DFT results

1. PdZr2S4 (#141), neutral S self-interstitial (S(i)), 28-atom supercell, referenced to the pure elements: DFT-HSE06 (remark: doubtful: it includes the strain energy of another functional's geometry) formation energy 0.95 eV
2. Y6RuGa2 (P31m), neutral Ru-on-Ga antisite, 27-atom cell, from the pure elements: DFT-PBEsol formation energy 1.01 eV
3. YScIn2N4 (C2/m), neutral Sc-on-In antisite (site 2 of 2), 32-atom cell, from the pure elements: DFT-PBEsol formation energy -4.15 eV
4. Co3ZrSi2 (#12), neutral Si vacancy (V(Si)) (7-fold site), 36-atom supercell, referenced to the pure elements: PET-OMat-S (machine-learned potential) formation energy 3.33 eV